Simulation summary

Compound & Space group & Method & Remark & E$_f$ [eV per atom] \\
\hline
BaScIn$_2$ & #123 & r2SCAN+SOC & doubtful: it includes the strain energy of another functional's geometry & -0.52 \\